{"compound": "cubic RuSi (ruthenium monosilicide)", "space_group": "No. 221", "system": "under a constant hydrostatic pressure of 4 GPa, in tension along [111], other stresses relaxed, stress and strain counted from the hydrostatic state", "method": "r2SCAN", "remark": "past the first instability in r2SCAN", "d(Ru–Si) of the most stretched bond at tensile strain ε = 10% [Å]": 2.762, "d(Ru–Si) of the most stretched bond at tensile strain ε = 12.5% [Å]": 2.825, "d(Ru–Si) of the most stretched bond at tensile strain ε = 15% [Å]": 2.888, "d(Ru–Si) of the most stretched bond at tensile strain ε = 17.5% [Å]": 2.951, "d(Ru–Si) of the most stretched bond at tensile strain ε = 20% [Å]": 3.013, "d(Ru–Si) of the most stretched bond at tensile strain ε = 22.5% [Å]": 3.076}